Within PBEsol, trigonal CoNi4Al5 in P3m1 ((0001) biaxial strain, ε = -3.6%) is found to have a mean atomic volume of 12 Å3/atom.